Simulation summary

When dicobalt hexacarbonyl tert-butylacetylene adsorbed on α-cristobalite SiO2(101) with 2.4 OSiMe3 and 2.4 OH per nm² (coverage 0.61 per nm², intact) is calculated with rev-vdW-DF2//r²SCAN+rVV10 (remark: not checked against measurements; one of several forms of this termination), the adsorption energy (negative if bound) is -0.55 eV.